Simulation summary

Task: estimate the PBEsol result for TiSb2P2 (Amm2).
Answer: calculated bandgap 0.0 eV

Task: estimate the LDA result for WPd3 (Fmmm).
Answer: D(E) averaged from about 0.4 eV below to about 0.4 eV above EF 0.665 states/eV per atom

Task: estimate the r²SCAN result for Cd on the Cu site in L12 Pd3Cu (on 1 of 8 sublattice sites).
Answer: cell parameter a 3.857 angstrom, average distance from the dopant site to its 12 nearest neighbors 2.777 angstrom and volume change per atom 1.581 %

Q: What does PBEsol give for the MgLaZn2In(100) surface (I-4m2) (slab thickness = 8.8 Å)?
A: The surface energy per unit area is 1.1 J/m².

Q: What does MACE-MPA-0 (machine-learned potential) give for Bi on the Sn site in ordered Sn0.125Si0.375Ge0.5 (Fmm2) (on 1 of 4 sublattice sites)?
A: The energy of substitution is 0.6 eV.

Q: What does PBEsol give for MnAlSi (I4mm)?
A: The elastic tensor component C44 is 194.4 GPa, the isotropic Poisson ratio (VRH) is 0.186, the isotropic aggregate VP is 8.554 km s⁻¹, the shear sound speed (polycrystalline) is 5.315 km s⁻¹ and the Debye characteristic temperature from elastic data is 763.9 K.

Q: What does PBEsol give for a neutral Ge vacancy in CaGeO3 (R-3) (40-atom cell) (remark: doubtful: two programs disagree under PBEsol)?
A: The total spin moment per cell is 2 Bohr magnetons.

Q: What does HSE06 give for barium orthostannate (Ba2SnO4) (Ama2)?
A: The calculated bandgap is 3.9 eV.

Task: estimate the PBEsol result for Pt substituting for Rh in NbRhNi8Al2 (P4/mmm) (1 in 4).
Answer: D(E) averaged from about 0.4 eV below to about 0.4 eV above EF 0.893 states/eV per atom

Task: estimate the r²SCAN+D3(BJ)-ATM result for Si on the Bi site (site 2 of 2) in LaScBi2O6 (R3) (on 1 of 6 sublattice sites) (remark: doubtful).
Answer: total spin moment per cell 0.125 Bohr magnetons and highest spin magnetic moment among all atomic sites 0.004 Bohr magnetons

Q: What does PBEsol give for Y on the Nb site in B1 niobium carbide (on 1 of 27 sublattice sites)?
A: The D(E) averaged from about 0.4 eV below to about 0.4 eV above EF is 0.364 states/eV per atom.

Task: estimate the LDA result for AuNiBi2 (P-3m1).
Answer: D(E) averaged from about 0.2 eV below to about 0.2 eV above EF 0.474 states/eV per atom and mean Fermi velocity ⟨vF⟩ 6.167 10⁵ m/s

Task: estimate the PBEsol result for the W2Pt3Pd(110) surface (Pmm2) (slab thickness = 6.8 Å).
Answer: surface energy per unit area 2.4 J/m²

Q: What does r²SCAN give for WSi4C5 (R3m)?
A: The cell parameter a is 3.090 angstrom and the lattice parameter c is 39.39 angstrom.

Task: estimate the PET-OMat-S (machine-learned potential) result for the neutral Hg vacancy (next to 2 S and 2 Te) in ordered Cd0.5Hg0.5S0.25Te0.75 (P1) (pure-element reservoirs, 32-atom supercell).
Answer: defect formation enthalpy ΔHf 1.5 eV

Q: What does r²SCAN+D3(BJ)-ATM+SOC give for ordered Ag2Cu2TiSe0.5S3.5 (Cm) (intermediate pair configuration) (remark: doubtful: it includes the strain energy of another functional's geometry)?
A: The pair binding energy (negative = bound) is -0.024 eV.

Q: What does rVV10 give for neutral Pt on the Ti site in TiPtSTe3 (P3m1) (supercell of 24 atoms) (remark: doubtful)?
A: The total spin moment per cell is 0.000 Bohr magnetons.

Task: estimate the rev-vdW-DF2 result for CuAg3Br2Cl6 (Cm).
Answer: average volume per atom 24 Å^3/atom

Task: estimate the PBEsol result for a neutral Au-on-Al antisite in Hf3PdNiAuAl3 (P3) (27-atom cell, from the pure elements).
Answer: defect formation enthalpy ΔHf 0.3 eV

Q: What does PBEsol give for Ga on the Au site (site 1 of 3) in Mg4YAu5 (P4/mmm) (on 1 of 20 sublattice sites)?
A: The D(E) averaged from about 0.4 eV below to about 0.4 eV above EF is 0.380 states/eV per atom.

Q: What does r²SCAN give for the AuSnAs(11-20) surface (P3m1) (slab thickness = 7.8 Å)?
A: The surface energy per unit area is 0.6 J/m².

Q: What does MS0 give for V3Mo2Ru (P4/mmm)?
A: The D(E) averaged from about 0.2 eV below to about 0.2 eV above EF is 0.636 states/eV per atom.

Task: estimate the r²SCAN result for Mg4NiRhCo2Sb4 (I222).
Answer: magnetization M 0.3 μ_B/atom

Task: estimate the HSE06 result for SrPd4Ag (F-43m).
Answer: D(E) averaged from about 0.4 eV below to about 0.4 eV above EF 0.480 states/eV per atom, GH 29.96 GPa, Young's modulus E in the Hill approximation 81.69 GPa, elastic tensor component C11 137.1 GPa, elastic tensor component C12 80.81 GPa and elastic tensor component C44 31.25 GPa

Task: estimate the optPBE-vdW result for the PuOsB4(010) surface (Cmmm) (slab thickness = 4.7 Å) (remark: not the ground state).
Answer: magnetization M 0.7 μ_B/atom

Task: estimate the HSE06 result for the Sr2Pd2Ga(010) surface (C2/c) (slab thickness = 11.9 Å).
Answer: E_vac − EF 2.9 eV

Q: What does PBEsol give for neutral P on the Hf site in ordered Hf0.25Zr0.75P (Pm-3m) (pure-element reservoirs, 32-atom supercell) (remark: doubtful)?
A: The defect formation enthalpy ΔHf is 3.8 eV.

Q: What does r²SCAN give for K4NiPdTe4 (C2/m)?
A: The me* is 0.42 m₀.

Task: estimate the r²SCAN result for the La2NiZnO6(11-20) surface (R-3) (slab thickness = 11.0 Å).
Answer: calculated smallest valence-to-conduction band gap at the same k-point 0.852 eV

Task: estimate the LDA result for Zn on the Al site in B2 nickel monoaluminide (Zn doping level: 12.5%).
Answer: D(E) averaged from about 0.4 eV below to about 0.4 eV above EF 0.479 states/eV per atom

Task: estimate the r²SCAN result for a neutral Ru-on-Al antisite (next to 4 Rh and 4 Ru) in Ru2Rh3CoAl6 (I4/mmm) (24-atom cell).
Answer: D(E) averaged from about 0.4 eV below to about 0.4 eV above EF 0.282 states/eV per atom, DOS spin polarization near EF 1.74 % and highest spin magnetic moment among all atomic sites 1.438 Bohr magnetons

Q: What does PBEsol give for Al on the Ge site (site 3 of 4) in Ge4C (R-3m) (on 1 of 24 sublattice sites)?
A: The cell parameter a is 3.680 angstrom, the lattice parameter c is 46.48 angstrom, the average distance from the dopant site to its 4 nearest neighbors is 2.279 angstrom and the volume change per atom is -0.927 %.